Simulation summary

Zn vacancy with added H near the interface of amorphous HfO2 on amorphous InGaZn4O7, distance from interface 1 into the amorphous InGaZn4O7: 2.2 Å by HSE06 (remark: one site in one model; the defect moves or rebonds away from this site; includes a wider rearrangement of the stack; the passivant doesn't stay bonded at the defect; not checked against measurements) => binding energy (positive if bound) relative to interstitial H 5.8 Å into the amorphous InGaZn4O7 (Fermi level at the VBM of amorphous InGaZn4O7) 0.43 eV, binding energy (positive if bound) relative to interstitial H 5.8 Å into the amorphous InGaZn4O7 (Fermi level at mid-gap of amorphous InGaZn4O7) 0.70 eV
polar-face SiO2/4H-SiC interface model 4, C atom (bonded to 1 O at 1.40 Å and 3 C at 1.63 to 1.67 Å; bonded to the added O; 0.9 Å into the 4H-SiC from the interface at the Si face (0001) of 4H-SiC) at a regular C-C bond with added O (charge 0; 0.5 Å into the 4H-SiC from the interface at the Si face (0001) of 4H-SiC) in a stack by r²SCAN ΔSCF on HSE06 geometries (remark: atoms' shifts narrowly missed their lab check; one small model of the interface; a bond of the stack has broken; the named bond stays whole, and another breaks) => core-level C 1s binding-energy shift (relative to the same atom without the defect) 1.46 eV
clean β-Ga2O3(010) slab, surface Ga atom (bonded to 3 O, and to O of the adsorbate; 0.1 Å below the adsorbate-free surface's top heavy atom) beside intact adsorbed iPrOH, coverage = 0.73/nm2 by PBEsol ΔSCF on r²SCAN+rVV10 geometries (remark: its lab check passed, but had no case like this; the surface is metastable, as it has a lower form; its calibration, in a metal, may not carry over) => core-level Ga 2p3/2 binding energy (from the vacuum level of the adsorbate-free surface, calibrated to one measured line) 1122.78 eV
GaN(0001) with NH2 on three of every four top Ga atoms and NH3 on the fourth, with adsorbed SiHCl3, intact molecule, surface coverage 0.95 nm^-2 by r²SCAN+rVV10 (remark: the slab has an unscreened polarization field) => net Bader charge on the adsorbate 0.00 e, vacuum level shift on adsorption -0.31 eV
Cr(CO)4⁻ formation from gaseous Cr(CO)4(OH2) by electron-induced dipolar dissociation with loss of H2O⁺ by ωB97M-V//ωB97X-D3(BJ) (remark: not checked against measurements) => thermochemical threshold energy at 0 K 11.94 eV
anatase TiO2 (I41/amd), Fe on Ti's site, net spin 5 μB at charge -1 and 4 μB at charge -2 by r2SCAN (remark: one charge would lose its carrier to a band; depends on the cell's size) => mass-weighted displacement ΔQ between the charge states (-1/-2) 0.35 amu^½ Å, largest displacement of an atom between the charge states (-1/-2) 0.02 Å
CH3CH2O on the hfac-covered Rh(111) surface (1.3 hfac nm⁻²), 1.57 nm² cell, hfac: hexafluoroacetylacetonate by optB88-vdW//rev-vdW-DF2 (remark: the same calculation in rev-vdW-DF2 missed its lab check on clean surfaces) => formation energy (against CH4(g), H2O(g) and H2(g)) 0.82 eV
orthorhombic Si2CN4 (Aea2), scandium-for-carbon substitution, atoms exchanged with reservoirs of the pure elements by rev-vdW-DF2 with HSE06 band edges (remark: not converged with the cell's size; not checked against measurements) => formation energy with Fermi level in mid gap 0.25 eV, most stable charge with Fermi level in mid gap -1 e
bare Cu(111), C atom (in C6H18N3Ti; bonded to 3 H and N; one of 6 alike) of the adsorbed product of the step Ti(NMe2)4 → Ti(NMe2)3* + NMe2*, coverage 1.14 per nm² by RPBE ΔSCF on r²SCAN+rVV10 geometries (remark: not checked against measurements; the product may have lower forms) => core-level C 1s binding-energy shift (relative to C bonded to 3 H and N in gaseous Ti(NMe2)4, a mean over 8 such atoms, after adding the adsorbate-free surface's work function) -0.61 eV
InGaZnO4 with an amorphous structure, O atom (bonded to 1 In, 1 Ga and 2 Zn; 3.06 Å from the defect) at an O vacancy with one H 2.7 Å away (charge -1; as H on metal; the missing O was bonded to 1 In and 2 Zn; the metals nearest to the vacant site are Zn at 1.2 Å, Zn at 1.8 Å, In at 2.3 Å, Ga at 2.9 Å and Ga at 2.9 Å) by HSE06 on r²SCAN geometries (remark: such values missed their lab check; a learned potential made the glass; metals trap two of the electrons, and in HSE06 such forms are almost never as stable as charge +1) => quadrupole coupling C_Q of ¹⁷O 1.56 MHz
hydroxylated monoclinic HfO2(-111), with 2.3 terminal OH and 2.3 bridging OH per nm², reaction O-H* + VCl4 → O-VCl3* + HCl (first ligand exchange), 1.31 nm² cell by r²SCAN+rVV10 (remark: other bonds change too) => length of the new V-O bond in the product 1.67 Å
the gas-phase dissociative electron attachment e⁻ + MoCl2(PMe3) → MoCl2⁻ + PMe3 by CCSD(T)//ωB97X-D3(BJ) (remark: not checked against measurements) => thermochemical threshold energy at 0 K -0.64 eV
amorphous 5:1:3 indium-gallium-zinc oxide, In atom (with a share of the trapped electrons; neighbours O at 2.20, 2.22, 2.23 and 2.25 Å; nearest metal In at 2.91 Å; 1.82 Å from the defect) at an O vacancy with one H 2.5 Å away (charge -1; as H on metal; the missing O was bonded to 2 In, 1 Ga and 1 Zn; the metals nearest to the vacant site are In at 1.8 Å, In at 1.9 Å, In at 2.7 Å, In at 3.3 Å and Ga at 3.6 Å) by r2SCAN (remark: not checked against measurements; a learned potential made the glass; it may ionize in a larger cell; metals trap two of the electrons, and in HSE06 such forms are almost never as stable as charge +1; without the cell's charged background, about 0.2 eV higher per unit of positive charge; with the core hole its sign may differ) => initial-state In 1s binding-energy shift (relative to its element's mean in the defect-free film) 0.34 eV, initial-state In 1s binding-energy shift (relative to the same atom without the defect) 0.29 eV
bixbyite In2O3 (Ia-3), gallium-for-indium substitution adjacent to a fluorine-for-oxygen substitution, lowest-energy configuration for each charge state by HSE06 (remark: not checked against measurements) => relaxation volume (charge +1, Fermi level at the valence band top) -6.1 Å³, relaxation volume (charge +1, Fermi level at the conduction band bottom) -0.1 Å³, slope of the formation energy with tensile biaxial strain in the (001) plane (charge +1, Fermi level at the valence band top, minimum over orientations) 56 meV/%, slope of the formation energy with tensile biaxial strain in the (001) plane (charge +1, Fermi level at the valence band top, maximum over orientations) 73 meV/%, slope of the formation energy with tensile strain under uniaxial stress along [110] (charge +1, Fermi level at the valence band top, minimum over orientations) 13 meV/%, slope of the formation energy with tensile strain under uniaxial stress along [110] (charge +1, Fermi level at the valence band top, maximum over orientations) 31 meV/%
tetragonal KNbO3(001) thin film (space group P4mm) with vanadium (001) top and bottom electrodes shorted together, 16 cation planes thick, ending in NbO2 below and KO above, bcc V strained to fit the film, abrupt single-domain model, polarized away from the top interface, planes counted from the interface that the polarization points away from by r²SCAN+rVV10 (remark: not checked against measurements; the electrode is strained by up to 5.8%) => density of states at the Fermi level in cation plane 1 0.027 per eV per cation, density of states at the Fermi level in cation plane 2 0.47 per eV per cation, density of states at the Fermi level in cation plane 3 0.0045 per eV per cation, density of states at the Fermi level in cation plane 4 0.24 per eV per cation, density of states at the Fermi level in cation plane 5 0.0028 per eV per cation, density of states at the Fermi level in cation plane 6 0.17 per eV per cation
amorphous 2:1:3 indium-gallium-zinc oxide, Zn atom (bonded to 4 O and 1 H; to 5 O without the defect; 1.69 Å from the defect) at interstitial H (charge -1; as H on metal; nearest metals Zn at 1.7 Å, Zn at 1.7 Å, Zn at 2.5 Å, Zn at 2.7 Å and In at 3.0 Å) by LAK on r²SCAN geometries (remark: such values missed their lab check; a learned potential made the glass; usually not the lowest form at this charge; includes a lasting rearrangement of the glass) => quadrupole coupling C_Q of ⁶⁷Zn -10.8 MHz
4H-SiC (P6_3mc), technetium-for-silicon substitution, 4H polytype, charge 0, spin 1/2, on the quasi-cubic site of Si, about C1 symmetry, nucleus: Si with 4 C at 1.88 to 1.90 Å, 3.04 Å from the atom with the most spin by HSE06 => net spin on the atom (in its Voronoi cell) 0.007 electrons, net s spin on the atom (in its PAW sphere) 0.002 electrons, net p spin on the atom (in its PAW sphere) 0.004 electrons
diamond cubic Si (Fd-3m), interstitial silicon adjacent to a substitutional zinc atom, spin state with total moment 1 μB for defect charge +1 and 0 μB for defect charge 0 by HISS (remark: it has rearranged away from the named sites; such values missed their lab check) => relaxation energy (charge +1, from the geometry of charge 0) 0.01 eV, Huang Rhys factor (charge +1, from the geometry of charge 0) 0.29, effective phonon energy (charge +1, along the +1/0 configuration coordinate) 36 meV, relaxation energy (charge 0, from the geometry of charge +1) 0.01 eV, Huang Rhys factor (charge 0, from the geometry of charge +1) 0.29, effective phonon energy (charge 0, along the +1/0 configuration coordinate) 36 meV
cubic Ni3Si (Pm-3m), helium at an interstitial site, at 1 bar He, assuming no compound formation by r²SCAN+rVV10 on rescaled r²SCAN geometries (remark: not checked against measurements) => log10 of the solubility in He atoms per host atom (100 °C) -76.6, log10 of the solubility in He atoms per host atom (400 °C) -45.2, log10 of the solubility in He atoms per host atom (800 °C) -30.6
bare CoSi2(111), ending in a Si-Co-Si trilayer, In atom (bonded to 3 C, and to Co of the surface) of intact adsorbed InMe3, coverage 0.91 per nm² by RPBE ΔSCF on r²SCAN+rVV10 geometries (remark: its lab check passed, but had no case like this; its calibration, in a metal, may not carry over; at best metastable, as a reacted form is lower) => core-level In 3d5/2 binding energy (from the Fermi level, calibrated to one measured line) 442.47 eV
F- and NH-terminated amorphous Si3N4 (4.3 and 4.3 per nm², respectively), W atom (bonded to 6 F, and to N of the surface) of intact adsorbed WF6, coverage = 0.86/nm2 by HSE06 ΔSCF on r²SCAN+rVV10 geometries (remark: not checked against measurements; one small patch, and a learned potential made the glass; the surface is metastable, as it has a lower form; at best metastable, as a reacted form is lower; less sure, as electrons probably drifted into a level that the hole pulls down; less sure for a transition metal in a compound) => core-level W 4f7/2 binding-energy shift (relative to W bonded to 6 F in gaseous WF6) -3.26 eV
interstitial N2 in a-InGaZnO with In:Ga:Zn = 1:1:2, mean over sites next to voids by HISS + transition-state theory with r²SCAN prefactors (remark: a learned potential made the glass; not checked against measurements; a lower hop is often missed; one hop doesn't show how mobile it is) => log10 of the lowest-barrier hop's rate per second (charge 0, N2 moves to another place, at 100 °C) -14.9, log10 of the lowest-barrier hop's rate per second (charge 0, N2 moves to another place, at 250 °C) -7.0, log10 of the lowest-barrier hop's rate per second (charge 0, N2 moves to another place, at 400 °C) -2.6
aqueous cleavage of the Si-O bond of Si-OH at a corner of the cage Si4O6, whose other corners bear H (a cluster model of SiO2) by acid hydrolysis with H3O⁺, 1 M etchant, 3 more waters treated explicitly, associative channel by ωB97M-V/SMD//B3LYP-D4 (remark: this method missed its lab check; probably too high, as the hydronium must stay beside the bond) => electronic energy of the third intermediate relative to the separated reactants (adduct) -9.5 kJ/mol, electronic energy of the fourth transition state relative to the separated reactants (Si-O breaks) -3.7 kJ/mol, electronic energy of the product complex relative to the separated reactants -33.4 kJ/mol
reaction Ir(C2H4)2(acac)* → Ir(C2H4)2* + acac* on Ir(111) precovered with 23.0 B per nm², 1.61 nm² cell, acac: acetylacetonate by harmonic transition-state theory on optB88-vdW//rev-vdW-DF2 (remark: the same calculation in rev-vdW-DF2 missed its lab check on clean surfaces' barriers; the layer has a lower arrangement that the search missed; the barrier may be too high, as the path starts above the reactants' lowest state; the search may have missed a lower arrangement of the layer; the saddle is mainly another motion than the bond's breaking; may be too fast, as any rise to the separated fragments isn't counted) => log10 of the forward rate constant in s⁻¹ (200 °C) 6.6, log10 of the forward rate constant in s⁻¹ (300 °C) 7.9, log10 of the forward rate constant in s⁻¹ (400 °C) 8.8, log10 of the reaction probability per collision from the gas (300 °C) 0.0
a-Ga-Zn-O (cation ratio Ga:Zn = 5:1), O atom (neighbours Ga at 1.85 Å (which has 4 O), Ga at 1.85 Å (4 O), Ga at 1.89 Å (5 O)), quenched sample no. 8, free of defects, convolved with a 1 eV broadening function, energies calibrated on the observed peak of ZnO by LAK with a full core hole on r²SCAN geometries (remark: not checked against measurements; a learned potential made the glass) => peak cross-section of the O K-edge absorption (1st of 3 peaks) 1.28 Mb, peak cross-section of the O K-edge absorption (2nd of 3 peaks) 0.98 Mb, peak cross-section of the O K-edge absorption (3rd of 3 peaks) 0.47 Mb
pristine monoclinic ZrO2(001), surface Zr atom (bonded to 6 O; 0.9 Å below the adsorbate-free surface's top heavy atom) beside reacted EtOH (split into C2H5O (on Zr) and H (on O)), coverage = 0.93/nm2 by r²SCAN+rVV10 (remark: the surface is metastable, as it has a lower form; other products may be lower) => shortest bond length Zr-O 2.05 Å, longest bond length Zr-O 2.24 Å
fluorinated bixbyite Y2O3(111), with 3.1 F per nm², reaction YH2* + F* + H2(g) → YH3* + HF(g) at a top Y atom (originally bonded to 3 O and 3 F), 1.94 nm² cell by RPBE//r²SCAN+rVV10 (remark: not checked against measurements) => reaction energy of the ligand's uptake 2.18 eV
gas-phase dissociation Ni(OH)(dmamp) → Ni(OH) + dmamp, dmamp: 1-dimethylamino-2-methyl-2-propoxo by B2GP-PLYP-D3(BJ)//ωB97X-D3(BJ) (remark: not checked against measurements; the double hybrid and the other functionals disagree; spin-contaminated; an electronic state is unsure) => bond dissociation energy at 0 K 5.06 eV
periclase (MgO), boron-for-magnesium substitution adjacent to an aluminum-for-magnesium substitution, q = +2 by r2SCAN => Bader charge of O (mean over 2 atoms 1.6 Å from the defect's centre) -1.65 e, Bader charge of O (one atom 1.9 Å from the defect's centre) -1.66 e, Bader charge of O (one atom 2.5 Å from the defect's centre) -1.68 e, Bader charge of O (mean over 3 atoms 2.7 Å from the defect's centre) -1.65 e, Bader charge of O (one atom 2.9 Å from the defect's centre) -1.68 e, Bader charge of Mg (one atom 3.1 Å from the defect's centre) 1.68 e
hydroxyl-covered (0001) face of alpha-Al2O3 with 15.3 bridged OH groups/nm², band of the O-H stretch of weakly hydrogen-bonded OH bonded to two Al and Mo (one mode per cell) at the reacting site before the step O-H* + (O)2MoF4* → (O)3MoF3* + HF (earlier: MoF6 binds at O-H and loses F as HF, then the grafted group loses F as HF to another O-H), 1.4 nm² surface cell by PBEsol (remark: not checked against measurements) => infrared intensity (per cell, field normal to the surface) 1.1 km/mol
(100) HfF4, ligand transfer F* + CH3COOH → CH3COO* + HF, which hands CH3COO to a top Hf atom (originally bonded to 6 F), 1.52 nm² supercell by RPBE//r²SCAN+rVV10 (remark: not checked against measurements) => adsorption energy before reaction (negative if bound) -0.67 eV, reaction energy (from the separated reactants to the adsorbed products, before desorption) 0.32 eV, reaction energy (from the separated reactants to the separated products, in the surface's lowest form found) 0.11 eV
zinc-blende GaAs, platinum at an interstitial site, charge +1, spin 1/2, about C1 symmetry, nucleus: Ga with 4 As at 2.44 to 2.46 Å, 2.44 Å from the atom with the most spin by PBEsol on HSE06 geometries => net spin on the atom (in its Voronoi cell) 0.004 electrons